Simulation summary

Zr2V3Ir in R-3m
functional: HSEsol
density of states within about 0.4 eV of the Fermi energy: 0.443 states/eV per atom